crystal & symmetry & case & functional & result \\
\hline
Mg4AuCu3 & P4/mmm, tetragonal & - & GGA-PBEsol & N(E) within ~0.2 eV of EF 0.290 states/eV per atom; G_Hill 27.26 GPa; polycrystalline Young's modulus (Hill) 73.52 GPa; c11 144.9 GPa; c12 19.66 GPa; c13 78.65 GPa \\
YSc3O8 & Cm, monoclinic & - & GGA-PBEsol & volume per atom 11 Å^3/atom \\
CoNiGeSi & Pmc21, orthorhombic & on the lattice of PdNiGeSi & r²SCAN & N(E) within ~0.2 eV of EF 0.358 states/eV per atom \\
Ta3VW2C3 & P3m1 & - & PET-OMat-S (machine-learned potential) & bulk modulus B 252 GPa \\
TiRuAl6 & P4/mmm, tetragonal & - & PET-OMAD-S (machine-learned potential) & formation energy -0.3 eV per atom \\
LaAuGa3 & I4mm, tetragonal & - & GGA-PBEsol & N(E) within ~0.2 eV of EF 0.280 states/eV per atom; Drude ħω_p (rms average over x, y and z) 4.144 eV; in-plane Drude plasma frequency 4.235 eV; intraband plasma frequency ωp (E ∥ c) 3.957 eV; product of resistivity and electron mean free path, averaged over directions 21.27 10⁻¹⁶ Ω m²; ρλ perpendicular to the c-axis 20.29 10⁻¹⁶ Ω m² \\
SrAlSi2 & P-3m1, trigonal & - & r²SCAN & volume per atom 23 Å^3/atom \\
Ba2TiPdO6 & Fm-3m & on the lattice of Ba2ZrPdO6 & HSE & calculated band gap Eg 1.7 eV \\